Calculated properties

1. cleavage of the PBr2–Cl bond in gas-phase PClBr2: CCSD(T)//ωB97X-D3(BJ) (remark: not checked against measurements) bond dissociation energy at 0 K 3.15 eV
2. gas-phase dissociation SnMe3(OSiMe3) → SnMe2(OSiMe3) + CH3: B2GP-PLYP-D3(BJ)//ωB97X-D3(BJ) (remark: not checked against measurements) bond dissociation energy at 0 K 2.90 eV
3. the gas-phase dissociation GeH2F → GeH2 + F: r2SCAN-D4//ωB97X-D3(BJ) (remark: not checked against measurements) bond dissociation energy at 0 K 4.42 eV
4. the gas-phase dissociation WH2Cl4 → WH2Cl3 + Cl: ωB97M-V//ωB97X-D3(BJ) (remark: not checked against measurements; a structure keeps a stray imaginary mode) bond dissociation energy at 0 K 2.55 eV
5. unimolecular gas-phase decomposition of B(NCO)3 to B(NCO)2 + NCO: B2GP-PLYP-D3(BJ)//ωB97X-D3(BJ) (remark: not checked against measurements) bond dissociation energy at 0 K 5.72 eV
6. gas-phase dissociation SnH2Ph → SnHPh + H: ωB97M-V//ωB97X-D3(BJ) (remark: not checked against measurements) bond dissociation energy at 0 K 1.92 eV
7. the gas-phase dissociation WCl(OH) → WCl + OH: ωB97M-V//ωB97X-D3(BJ) (remark: not checked against measurements; a ground state's spin is unsure) bond dissociation energy at 0 K 5.29 eV
8. the gas-phase dissociation Ru(CO)2 → Ru(CO) + CO: ωB97M-V//ωB97X-D3(BJ) (remark: not checked against measurements; unsure, as CCSD(T) disagrees) bond dissociation energy at 0 K 1.53 eV
9. cleavage of the MoBr–Cl bond in gas-phase MoClBr: B2GP-PLYP-D3(BJ)//ωB97X-D3(BJ) (remark: not checked against measurements) bond dissociation energy at 0 K 3.92 eV
10. gas-phase dissociation InCpMe2 → InCpMe + CH3: PBE0-D3(BJ)//ωB97X-D3(BJ) (remark: not checked against measurements) bond dissociation energy at 0 K 2.43 eV
11. the gas-phase dissociation FeI(CO)4 → Fe(CO)4 + I: PBE0-D3(BJ)//ωB97X-D3(BJ) (remark: not checked against measurements; a ground state's spin is unsure) bond dissociation energy at 0 K 2.21 eV
12. gas-phase dissociation SeCl(SMe) → SeCl + SMe: ωB97M-V//ωB97X-D3(BJ) (remark: not checked against measurements) bond dissociation energy at 0 K 2.39 eV
13. gas-phase dissociation cyclopentanone → C5H7O (SMILES O=C1[CH]CCC1) + H: r2SCAN-D4//ωB97X-D3(BJ) (remark: not checked against measurements) bond dissociation energy at 0 K 3.62 eV
14. gas-phase dissociation Si(nPr)(OMe)3 → Si(nPr)(OMe)2 + OCH3: PBE0-D3(BJ)//ωB97X-D3(BJ) (remark: not checked against measurements) bond dissociation energy at 0 K 4.93 eV
15. the gas-phase dissociation In(OiPr) → In + OiPr: r2SCAN-D4//ωB97X-D3(BJ) (remark: not checked against measurements) bond dissociation energy at 0 K 3.37 eV
16. unimolecular gas-phase decomposition of Ti(SH)3 to Ti(SH)2 + SH: CCSD(T)//ωB97X-D3(BJ) (remark: not checked against measurements) bond dissociation energy at 0 K 3.51 eV